DFT results

According to PBEsol, BaNbB4 (P6/mmm) has a mean atomic volume of 11.6 Å³ per atom.
According to r2SCAN, L12 UPb3 (remark: not the ground state; doubtful: the cell isn't fully relaxed) has an electronic density of states near the Fermi level (within about 0.2 eV) of 1.849 states/eV per atom, an average Fermi velocity of 1.941 10⁵ m/s, a spin polarisation near the Fermi level of 65.87 %, a GH of 22.07 GPa, an aggregate Young's modulus Y (VRH) of 60.52 GPa and a second-order elastic constant C11 of 92.87 GPa.